According to DFT-r2SCAN, Sr6N2BiSb (space group Fm-3m) has an energy of formation of -1.11 eV per atom.
At the DFT-r2SCAN level, Co6Cu (space group C2/m) shows a bulk modulus of 205 GPa.
At the PET-OMat-S (machine-learned potential) level, neutral antisite S on the Se sublattice (S_Se) (next to 1 Pt and 2 Sn) in a sheet of SnPtS2Se2 (36-atom cell, from the pure elements) shows a defect formation energy of -0.12 eV.
At the DFT-PBEsol level, Cd on the In site (Cd_In) in Ba5InSi2 (space group Fmmm) (1 in 4) shows a substitution energy of 0.48 eV.
At the DFT-HSE06 level, Zr on the Ca site (Zr_Ca) in CaMgLa2 (space group P4/mmm) (1 in 8) shows a density of states within about 0.4 eV of the Fermi level of 0.929 states/eV per atom.
According to vdW-DF-cx, the (0 0 1) surface of RhAsTe (space group P2_13) (9.2 Å film) (remark: doubtful: it includes the strain energy of another functional's geometry) has a surface energy of 1.24 J/m².
According to DFT-PBEsol, Ga on the Ge site (Ga_Ge) (site 1 of 8) in TaNb2MoGe8 (space group Pm) (1 in 16) has a density of states within about 0.4 eV of the Fermi level of 0.524 states/eV per atom.
According to DFT-PBEsol, the (1 0 0) surface of Ga5P4Sb (space group I-4) (17.6 Å film) has a surface energy of 1.04 J/m².
According to DFT-HSE06, Ge2Bi2Te5 (space group R3m) has a calculated widest gap near the Fermi level of 0.445 eV and a calculated gap between filled and empty levels of 0.445 eV.
At the DFT (LDA) level, a two-dimensional crystal of Bi5SbSe2Te7 (space group Cm) (1 layer) shows an ionization potential of 5.27 eV.
At the DFT-r2SCAN level, the (010) surface of Ca3Ga2Ge2 (space group Immm) (11.1 Å film) shows a surface energy of 1.07 J/m².
At the DFT-PBEsol level, Cd3AlGa2As3Se3 (space group Cm) shows a mean electron mass of 0.04 electron masses.
At the v2-sregTM level, the (001) surface of WSTe (space group F-43m) (10.2 Å film) shows a density of states within about 0.2 eV of the Fermi level of 0.582 states/eV per atom.
According to DFT-HSE06, the (10-10) surface of Ca2Mg3Ir (space group P6_3/mmc) (10.2 Å film) has a calculated band gap of 0.00 eV.
At the DFT-HSE06 level, the (1 1 0) surface of AgBSe2 (space group I-42d) (10.0 Å film) shows an electron affinity of 3.41 eV.
According to DFT-r2SCAN, the (0 0 1) surface of TaNb2Mo2Si10 (space group Fmmm) (11.4 Å film) has a density of states within about 0.2 eV of the Fermi level of 0.482 states/eV per atom.